Crystal & Case & Method & Remark & Result \\
\hline
distorted cubic TaN(100) without adsorbates & surface Ta atom (bonded to 4 N, and to P of the adsorbate; 0.7 Å below the adsorbate-free surface's top heavy atom; one of 2 alike) beside reacted PCl3 (split into P (on N and Ta) and 3 × Cl (on Ta)), coverage 0.65 per nm² & r²SCAN ΔSCF on r²SCAN+rVV10 geometries & its lab check passed, but had no case like this; the thin slab distorts; the surface is metastable, as it has a lower form; the slab is probably too thin, so it may be 0.4 eV off; its calibration, in a metal, may not carry over; other products may be lower & Ta 4f7/2 binding energy (referenced to the Fermi level, calibrated to one measured line) 23.48 eV \\
bare Si0.5Ge0.5(100), with buckled dimers (p(2×2)) & Ta atom (bonded to 5 Cl, and to Ge of the surface) of intact adsorbed TaCl5, coverage 0.82 per nm² & HSE06 ΔSCF on r²SCAN+rVV10 geometries & its lab check passed, but had no case like this; one random arrangement of the alloy; partly dissociated, with a bond stretched by over 18%; its calibration, in a metal, may not carry over; less sure, as electrons probably drifted into a level that the hole pulls down; less sure for a transition metal in a compound & binding energy E_b of the tantalum 4f7/2 level with respect to the vacuum level of the surface without adsorbates (calibrated to one measured line) 30.77 eV \\